HfSe₅ [Cmcm, no. 63] was studied in r²SCAN+rVV10, where its real part of the dielectric function at 633 nm equals 3.0 and its ε2 at 633 nm equals 19.
Within DFT (r2SCAN), Ru₃AlSi₂ [P4/mmm, no. 123] is found to have a real part of the dielectric function at 633 nm of 7.4 and an ε2 at 633 nm of 5.5.
CaBiO₃ [Pnma, no. 62] was studied in DFT (r2SCAN), where its real part of the dielectric function at 633 nm equals 4.2 and its ε2 at 633 nm equals 2.9.
Within DFT (r2SCAN), DyNiGe [Pnma, no. 62] is found to have a real part of the dielectric function at 633 nm of 2.7 and an ε2 at 633 nm of 15.